Within GGA-PBE, a neutral Ti vacancy (site 1 of 3) in Ti3MoAl8 (Imm2) (24-atom cell, from the pure elements) (remark: doubtful: it includes the strain energy of another functional's geometry) is found to have an E_f of 1.83 eV.
A neutral scandium vacancy in hexagonal ScAl3C3 (P6_3/mmc) (56-atom cell, from the pure elements) was studied in r²SCAN (remark: doubtful), where its E_f equals 7.03 eV.
Within PET-OMat-S (machine-learned potential), a neutral Ga vacancy (site 1 of 3) in InGaN2 (Cm) (36-atom cell, from the pure elements) is found to have an E_f of 6.86 eV.
A neutral antimony vacancy in byströmite (MgSb2O6) (36-atom cell, from the pure elements) was studied in PET-OMat-S (machine-learned potential), where its E_f equals 12.73 eV.
Within MACE-MPA-0 (machine-learned potential), neutral antisite gallium on the arsenic sublattice in CuPt-ordered GaP0.5As0.5 (28-atom cell, from the pure elements) is found to have an E_f of 1.37 eV.
A neutral nitrogen vacancy (site 2 of 6) in trigonal Ga5InN6 (P3m1) (48-atom cell, from the pure elements) was studied in PET-OMat-S (machine-learned potential), where its E_f equals 0.56 eV.
Within PET-OMat-S (machine-learned potential), a neutral silicon vacancy (site 2 of 2) in α-Si3N4 (28-atom cell, N-rich) is found to have an E_f of 8.66 eV.
Within MACE-MPA-0 (machine-learned potential), a neutral Te-on-Mo antisite in MoSTe (P-3m1) (under +3% of biaxial strain in the (0001) plane (on the ordered crystal's own axes), 24-atom cell, from the pure elements) (remark: doubtful: it includes the strain energy of another functional's geometry) is found to have an E_f of 3.84 eV.